Simulation summary

r2SCAN meta-GGA gives a (001)-oriented Zr3Cr2Ga6 surface (Pmmn, no. 59) (terminated by 2 Ga, with 2 Zr, 2 Ga and Zr beneath) a mean tensile surface stress (τ_11 + τ_22)/2 of 0.3 N/m.